Simulation summary

AlWTa2 [P4/mmm] by GGA-PBEsol -> elastic stiffness c33 312.4 GPa, elastic stiffness c44 111.6 GPa, polycrystalline Poisson's ratio ν (Hill average) 0.308, longitudinal sound velocity v_l (polycrystalline) 4.782 km s⁻¹, transverse acoustic velocity v_T in polycrystalline form 2.518 km s⁻¹, Debye temperature derived from elastic moduli 329.0 K
AlB2-type yttrium diboride by GGA-PBEsol -> elastic stiffness c33 348.7 GPa, elastic stiffness c44 170.9 GPa, polycrystalline Poisson's ratio ν (Hill average) 0.146, longitudinal sound velocity v_l (polycrystalline) 8.647 km s⁻¹, transverse acoustic velocity v_T in polycrystalline form 5.565 km s⁻¹, Debye temperature derived from elastic moduli 798.5 K